First-principles data

Formula & System & Theory & Density of states within about 0.2 eV of the Fermi level [states/eV per atom] \\
\hline
intermetallic TiGa$_{2}$ & (001) slab, thickness ≈ 12 Å & hybrid DFT (HSE06) & 0.287 \\